Mn$_2$Ca$_3$O$_7$ in Cmcm, ε$_{biax}$ = -1.2% in the (001) plane / LDA (remark: doubtful: the gap is so narrow that the bands may be inverted) / CBM effective mass: 1.40 m_0